{"compound": "ruthenium (0001) facet at a temperature of 140 °C, a pressure of 100 Pa and a strain of −1.5%", "method": "VASP (RPBE)", "energy change of the most favourable swap with the second atomic layer [eV]": 0.00, "activation energy for O + H [eV]": 1.53, "energy barrier for the OH + H reaction [eV]": 1.11, "log10(cleaning time/s)": 5.09}
{"compound": "PaRu2Y", "space_group": "Fm-3m", "method": "r2SCAN", "magnetization M [μB/atom]": 0.00}
{"compound": "AlGaLa", "space_group": "P-6m2", "method": "PBEsol", "magnetization M [μB/atom]": 0.00}
{"compound": "rock-salt CsF", "space_group": "Fm-3m", "method": "r²SCAN+rVV10", "magnetization M [μB/atom]": 0.00}